TiVNb6 (P4/mmm) (at the lattice parameters of TiVMo6) was studied in HSE06, where its calculated band gap Eg equals 0.00 eV. Within rVV10, PtNO2F6 (Cmmm) (remark: without LO-TO splitting) is found to have a highest optical phonon frequency at Γ of 2312 cm⁻¹. WNb2C2Si (P6_3/mmc) was studied in PBEsol, where its bulk modulus B equals 256 GPa. Within rVV10, SOF2 (P1) (remark: without LO-TO splitting) is found to have a highest optical phonon frequency at Γ of 1230 cm⁻¹. ScIn3O4Cl2Br2 (Fmm2) was studied in SCAN+rVV10 (remark: doubtful: it includes the strain energy of another functional's geometry), where its alloy formation enthalpy from the Pmm2 parent compounds Sc2O2ClBr and In2O2ClBr equals 19.26 meV atom⁻¹. Within TASK, LiAuO2 (C2/m) (remark: doubtful) is found to have an average electron effective mass of 0.75 m₀. MoW3O8 (Pm-3m) was studied in r2SCAN, where its crystal density equals 10.72 g/cm³, its mean NN distance equals 2.136 Å, its cell length a equals 4.934 Å, its mean separation ⟨d⟩ between molybdenum and its 8 closest neighbors equals 2.140 Å and its mean separation ⟨d⟩ between tungsten and its 8 closest neighbors equals 2.135 Å. Within HSEsol+SOC, CsKAuAs (Ama2) is found to have a calculated band gap Eg of 1.56 eV. Al4BAs3Sb2 (R3m) was studied in HSE06, where its calculated band gap Eg equals 0.00 eV. CsKTa2O6 (Fm-3m) was studied in PBEsol, where its volume per atom equals 13.3 Å3/atom. NbMo2 (Cmcm) was studied in PET-OMAD-S (machine-learned potential), where its lowest zone-center optical phonon frequency (negative if imaginary) equals 141.0 cm⁻¹. ZrTi2W (P4/mmm) was studied in EAM (force field), where its GH equals 57.67 GPa, its Hill Young's modulus EH equals 154.0 GPa, its elastic stiffness constant C11 equals 195.0 GPa, its elastic stiffness constant C12 equals 140.3 GPa, its elastic stiffness constant C13 equals 138.1 GPa and its elastic stiffness constant C33 equals 181.9 GPa.